We ran rev-vdW-DF2 on SiHCl2 adsorbed on Si-terminated CoSi2(111) precovered with 2.7 Me-amd per nm² (1.49 nm² cell, Me-amd: N,N'-dimethylacetamidinate) (remark: the layer has a lower arrangement that the search missed) and found that its shortest Si_ads–Si_surf distance is 2.34 angstrom, its largest Cl-Si bond length inside the adsorbate is 2.16 angstrom and its d_Si–H of the adsorbed species is 1.49 angstrom. When SiBrI2 on the Si-terminated ZrSi2(021) surface (axes c < a < b) is calculated with rev-vdW-DF2 (remark: some starts fell apart, so it may be short-lived), the shortest Si_ads–Si_surf distance is 2.31 angstrom, the closest I(ads)–Zr(surf) contact is 3.29 angstrom, the d_Br–Si of the adsorbed species is 2.24 angstrom and the d_Si–I of the adsorbed species is 2.55 angstrom. When the ring species C(CH3)(SiI)CHCHCHCH adsorbed on HfSi(210) with Si as the outermost layer (b axis shortest, a axis longest) is calculated with rev-vdW-DF2 (remark: some starts fell apart, so it may be short-lived), the shortest Si_ads–Si_surf distance is 2.35 angstrom, the closest Si(ads)–Hf(surf) contact is 2.59 angstrom, the closest I(ads)–Hf(surf) contact is 2.93 angstrom, the closest C(ads)–Hf(surf) contact is 2.74 angstrom, the longest intra-adsorbate C-C bond length is 1.53 angstrom and the d_C–Si of the adsorbed species is 1.99 angstrom. We ran rev-vdW-DF2 on SiH2CH3 adsorbed on the PF3-precovered Si-terminated Mo3Si(110) surface (3.7 PF3/nm²) (supercell area of 1.35 nm²) (remark: the layer rearranges into a higher form than its reference, and a lower one may exist) and found that its shortest Si_ads–Si_surf distance is 2.35 angstrom, its closest Si(ads)–Mo(surf) contact is 2.52 angstrom, its closest H(ads)–Mo(surf) contact is 1.78 angstrom, its d_C–H of the adsorbed species is 1.10 angstrom, its d_C–Si of the adsorbed species is 1.86 angstrom and its largest Si-H bond length inside the adsorbate is 1.76 angstrom. When SiH3SiH2 on tetragonal WSi2(112), Si-terminated, precovered with CO (9.6 nm⁻²) (supercell area of 1.24 nm²) is calculated with rev-vdW-DF2 (remark: the surface itself rearranges; the layer rearranges into a lower form than its reference; an adsorbed state may be short-lived; the layer has a lower arrangement that the search missed; the search may have missed a lower arrangement of the layer; may include a further rebuilding of the surface; the layer is metastable), the shortest Si_ads–Si_surf distance is 2.38 angstrom, the largest Si-H bond length inside the adsorbate is 1.50 angstrom and the Si–Si bond distance in the adsorbate is 2.36 angstrom. When atomic Si adsorbed on Si-terminated PtSi(011) (axes b < a < c) precovered with 15.8 Si per nm² (supercell area of 1.58 nm²) is calculated with rev-vdW-DF2 (remark: the search may have missed a lower arrangement of the layer), the shortest Si_ads–Si_surf distance is 2.40 angstrom. We ran rev-vdW-DF2 on the SiH3SiH2 adsorbate on the Si termination of TiSi2(111) (C54 structure) with an existing fluorine adlayer of 15.4 atoms nm⁻² (supercell area of 1.36 nm²) (remark: the surface itself rearranges; the layer rearranges into a lower form than its reference; the layer has a lower arrangement that the search missed; may include a further rebuilding of the surface) and found that its shortest Si_ads–Si_surf distance is 2.33 angstrom, its d_Si–H of the adsorbed species is 1.49 angstrom and its Si–Si bond distance in the adsorbate is 2.35 angstrom. We ran rev-vdW-DF2 on SiH3SiH2SiH2 adsorbed on Si-terminated TaSi2(10-12) precovered with 7.9 Br per nm² (supercell area of 1.53 nm²) (remark: the surface itself rearranges; the layer rearranges into a higher form than its reference, and a lower one may exist; the layer has a lower arrangement that the search missed; may include a further rebuilding of the surface) and found that its shortest Si_ads–Si_surf distance is 2.30 angstrom, its closest Si(ads)–Ta(surf) contact is 2.92 angstrom, its closest H(ads)–Ta(surf) contact is 2.00 angstrom, its largest Si-H bond length inside the adsorbate is 1.61 angstrom and its Si–Si bond distance in the adsorbate is 2.35 angstrom.